First-principles data

| Compound | System | Theory | Change in total supercell magnetisation on introducing a vacancy [Bohr magnetons] |
|---|---|---|---|
| pyrite-type ZnS2 | neutral zinc vacancy defect | DFT (r2SCAN) | 0.00 |